Simulation summary

According to ωB97M-V//ωB97X-D3(BJ), gaseous RuCl2(OH)⁻ (anion of: dichloro(hydroxo)ruthenium) has a ground-state spin multiplicity of 5.

At the PBE0-D3(BJ)//ωB97X-D3(BJ) level, the vapor-phase elimination of atomic Cl from SiCl₂(C₂H₄) to give SiCl(C₂H₄) (remark: not checked against measurements) shows a bond dissociation energy at 0 K of 4.51 eV.

According to RPBE ΔSCF on r2SCAN+rVV10 geometries, a surface Rh atom (bonded to 9 Rh, and to Ta of the adsorbate; level with the adsorbate-free surface's top heavy atom) beside intact adsorbed TaF5 on bare Rh(111) surface (coverage = 1.01/nm2) (remark: its lab check passed, but had no case like this) has a core-level Rh 3d5/2 binding energy (from the Fermi level, calibrated to one measured line) of 306.82 eV and a core-level Rh 3d5/2 binding-energy shift (relative to the substrate's own line) of -0.40 eV.

According to PBEsol ΔSCF on r2SCAN+rVV10 geometries, an O atom (bonded to C, and to Ir of the surface) of intact adsorbed CF3COOH on Ir(111), with a quarter layer of O in fcc hollows (2×2) (coverage 0.98 per nm²) (remark: not checked against measurements; at best metastable, as a reacted form is lower; a bond of the surface opens) has a core-level O 1s binding-energy shift (relative to O bonded to C in gaseous CF3COOH, after adding the adsorbate-free surface's work function) of -3.20 eV.

According to PBEsol on HSE06 geometries, a Si vacancy defect (VSi) in beta-silicon nitride (space group No. 176) (charge 0, spin 1, about Cs symmetry, nucleus: Si with 4 N at 1.70 to 1.74 Å, 1.7 Å from the atom with the most spin, mean of 2 alike) has a net spin on the atom (in its Voronoi cell) of 0.006 electrons.

At the CCSD(T)//ωB97X-D3(BJ) level, the gas-phase reaction MoO2Br2 + cyclo[NHSiH2NHSiH2] → MoO2(cyclo[NSiH2NHSiH2])Br + HBr (second reactant: a molecular model of a silazane ring of two Si; surface modeled: silicon nitride) (remark: not checked against measurements; a structure keeps a stray imaginary mode) shows a reaction enthalpy at 298 K of 16.0 kJ/mol.

According to r2SCAN + T-matrix, substitutional Zn on the Cd site (ZnCd) in zinc-blende cadmium telluride (space group No. 216) (zero net charge) (remark: not checked against measurements; a lower structure may have been missed; this charge state may not be the stable one) has a resonant phonon-scattering frequency of 1.6 THz.

At the HSE06 on r2SCAN geometries level, an O atom (bonded to 1 In and 3 Zn at 1.92 to 2.12 Å) in amorphous InGaZnO₄ quenched at 3 K/ps (non-defective cell, melt-quench realization 4) (remark: such values missed their lab check; a learned potential made the glass) shows a quadrupole coupling C_Q of ¹⁷O of 3.32 MHz.

According to a collision-limit estimate on ωB97M(2)//PBE0-D3(BJ), the gas-phase reaction Ru(MeCp)(dmpd) → Ru(dmpd) + MeCp (dmpd: 2,4-dimethylpentadienyl) (remark: not checked against measurements; far from the other functionals) has a log10 of an upper bound on the high-pressure rate constant in s⁻¹ (200 °C) of -41.5, a log10 of an upper bound on the high-pressure rate constant in s⁻¹ (300 °C) of -30.5 and a log10 of an upper bound on the high-pressure rate constant in s⁻¹ (400 °C) of -22.8.

At the DD-PBE0 on r2SCAN+rVV10 geometries level, Mg-doped rutile TiO₂ with 1 Mg replacing Ti and 1 O vacancy per 12 formula units (lowest in energy of the configurations tested, no applied stress, space group Pm) (remark: not checked against measurements) shows a computed band gap of 3.35 eV.

According to harmonic transition-state theory on RPBE//rev-vdW-DF2, SiBr₂CH₃* dissociation to SiBrCH₃* + Br* over Si-terminated TiSi(210) (lattice constants b < c < a) has a log10 of the forward rate constant in s⁻¹ (200 °C) of 12.0, a log10 of the forward rate constant in s⁻¹ (300 °C) of 12.2, a log10 of the forward rate constant in s⁻¹ (400 °C) of 12.3 and a log10 of the backward rate constant in s⁻¹ (300 °C, per site at unit coverages) of 10.9.

According to LC-ωPBE-D3(BJ)/SMD//B3LYP-D4, the aqueous cleavage of the Sc-O bond of Sc(OH)2(H2O)-OSc(OH)2(H2O) (a cluster model of Sc2O3) by H3PO4 (3 further explicit waters, etchant at 1 mol/L, a path on which the metal first binds the new group) (remark: this method missed its lab check; includes the metal's uptake of water; the metal may hold too few waters; forms with a further bridge, which can be much lower, were left out) has a Gibbs energy of the reactant complex relative to the separated reactants (25 °C) of -95.0 kJ/mol, a Gibbs energy of the first transition state relative to the separated reactants (Sc-O forms, 25 °C) of -91.0 kJ/mol, a Gibbs energy of the intermediate relative to the separated reactants (with the bond whole and a new group other than water on the metal, 25 °C) of -146.1 kJ/mol, a Gibbs energy of the second transition state relative to the separated reactants (Sc-O breaks, 25 °C) of -92.7 kJ/mol and a Gibbs energy of the product complex relative to the separated reactants (25 °C) of -102.3 kJ/mol.

According to harmonic transition-state theory on RPBE//rev-vdW-DF2, the surface reaction CF₂O_ads → CF₂_ads + O_ads on single-crystal Co(0001) (remark: the reactant is unbound in this method, so this means little) has a log10 of the forward rate constant in s⁻¹ (200 °C) of 6.2, a log10 of the forward rate constant in s⁻¹ (300 °C) of 7.4 and a log10 of the forward rate constant in s⁻¹ (400 °C) of 8.3.

According to HSE06, Ni on Si's site in GeSi3 (space group P-4m2) (an ordered alloy, on the 1c site with 4 Si neighbours at a mean 2.36 Å, with the pure elements as reservoirs) (remark: a hybrid suits this metal reservoir poorly; not checked against measurements) has a formation energy with Fermi level in mid gap of 1.91 eV, a most stable charge with Fermi level in mid gap of -1 e, a formation energy with Fermi level at valence band top (charge 0) of 1.94 eV and a formation energy with Fermi level at valence band top (charge -1) of 2.37 eV.

According to rev-vdW-DF2, the splitting of cyclo[CH(SiCl)CHCHCHCH] into cyclo[CH(Si)CHCHCHCH] and atomic chlorine on silicon-terminated tetragonal MoSi₂(112) (all species adsorbed) (remark: this method missed its lab check; the surface itself rearranges) has an activation barrier from the adsorbed reactant of 0.54 eV.

At the rev-vdW-DF2 level, the band of the Si-H stretch of SiH bonded to three Si (one mode per cell) at the reacting site before the step SiH3CH3(g) → SiH2CH3* + H* (at two bonded surface atoms (bare Si and bare Si)) on otherwise H-passivated (110) surface of Si (1.3 nm² supercell) shows a harmonic wavenumber of 2082 cm-1.

At the r2SCAN level, hcp Ru(0001) (bottom) / NiAl(110) in the CsCl structure (top) (bottom → top, 13:7 surface cells, ε_max = 1.1%, close-packed rows ∥) (remark: an idealized interface) shows an interlayer spacing (between the lower Ru and the upper NiAl) of 2.19 Å, a shortest Ru-Al distance (between the lower Ru and the upper NiAl) of 2.53 Å and a shortest Ru-Ni distance (between the lower Ru and the upper NiAl) of 2.55 Å.

According to transition-state theory on optB88-vdW//r2SCAN+rVV10, the reaction Ru(tmm)(CO)3 → Ru(tmm)(CO)2* + CO (Ru(tmm)(CO)3 = tricarbonyl(trimethylenemethane)ruthenium) at a full inhibitor layer of acetic acid (bound by AcOH + OH* → C2H3O2* + H2O; 5.7 per nm²), less one molecule per cell, on wurtzite CoO(0001) with 5.7 bridging OH per nm² (a model of cobalt's native oxide) (1.40 nm² cell, gas at 10 Pa) (remark: not checked against measurements; this method nearly closes the oxide's gap; with estimated vibrations) has a log10 of the net rate per site in s⁻¹, ignoring competing reactions (150 °C) of -16.1, a log10 of the net rate per site in s⁻¹, ignoring competing reactions (250 °C) of -13.1 and a log10 of the net rate per site in s⁻¹, ignoring competing reactions (350 °C) of -11.1.

According to LAK on r2SCAN geometries, an O atom (bonded to 4 Zn; 2.64 Å from the defect) at interstitial H (charge -1; as H on metal; nearest metals Zn at 1.7 Å, Zn at 1.8 Å, Zn at 2.4 Å, Zn at 2.6 Å and Zn at 2.6 Å) in amorphous In-Ga-Zn oxide (In:Ga:Zn = 1:1:4) (remark: such values missed their lab check; a learned potential made the glass; usually not the lowest form at this charge) has a quadrupole coupling C_Q of ¹⁷O of 2.91 MHz.

According to r2SCAN, substitutional B on the Al site (BAl) in wurtzite aluminum nitride (trigonal C_3v center, charge q = 0) has a mean distance from B to 4 N neighbours (for the defect's B) of 1.680 Å and a net spin moment of 0 μB.

At the HSE06 (partly with r2SCAN force constants) + T-matrix and Boltzmann transport level, F on C's site in 4H-SiC (space group P63mc) (4H polytype, hexagonal (h) C site, charge -1, F relaxed off the site, no free-carrier scattering, 1e20 defects/cm³, averaged over directions) (remark: the same calculation in r2SCAN missed its lab check on dopants that give free carriers; the defect's scattering is probably a little low; from a small supercell, whose images affect the defect strongly) shows a lattice thermal conductivity at 300 K (with only the defect's force-constant change) of 181 W/(m K).

According to LDA, Al–Ti co-doped polar o-phase Hf₀.₅Zr₀.₅O₂ (Pca2_1) with Al on 12.5% and Ti on 6.25% of cation sites, compensated by vacancies on 3.12% of O sites (unstressed, one Hf₁₃Zr₁₃Al₄Ti₂O₆₂ SQS, +P to −P along the lowest unconstrained path located, 32 f.u. switched) (remark: not checked against measurements; a more distorted form of the stress-free polar phase is lower) has a switching barrier of 6.4 meV per formula unit.

At the ωB97M-V//ωB97X-D3(BJ) level, the gas-phase dissociation In(iPr)2⁺ → In(iPr) + iPr⁺ (remark: not checked against measurements) shows a dissociation energy at 0 K of 2.43 eV.

At the LAK on r2SCAN geometries level, an O atom (of a hydroxyl; neighbours Ga at 1.91 Å (which has 4 O), In at 2.22 Å (6 O), In at 2.27 Å (6 O); H at 0.994 Å; 0.99 Å from the defect) at interstitial H (charge +1; as a hydroxyl; nearest metals Ga at 2.3 Å, In at 2.6 Å, In at 2.8 Å, In at 3.0 Å and In at 3.0 Å) in amorphous In-Ga oxide (In:Ga = 3:1) (remark: such values missed their lab check; a learned potential made the glass) shows a quadrupole coupling C_Q of ¹⁷O of -5.19 MHz and a field-gradient asymmetry η of 0.31.